Simulation summary

Task: estimate the rev-vdW-DF2 result for the band of the bend of OH bonded to Si (mixed with the Si-O stretch of OH bonded to Si; the lower in wavenumber of 2 such; 3 modes per cell) at the reacting site before the step O-H* + SiH3(NiPr2) → O-SiH3* + HNiPr2 on hydroxylated α-cristobalite SiO2(101) (single silanols, 4.9 OH/nm²) (cell covering 1.6 square nanometres) (remark: not checked against measurements).
Answer: infrared intensity (per cell, field normal to the surface) 190 km/mol

Task: estimate the r²SCAN+rVV10 result for the band of the symmetric Si-Cl stretch of Cl bonded to Si (one mode per cell) at the reacting site after the step SiH2Cl2(g) → SiHCl2* + H* (at the two atoms of one dimer (bare Ge and bare Ge)) on clean 2×1-reconstructed Si(001) surface (cell covering 2.4 square nanometres) (remark: not checked against measurements; this method's intensities are noisy on Si and Ge, and weak ones by twofold or more; the product may have lower forms).
Answer: infrared intensity (per cell, field normal to the surface) 40 km/mol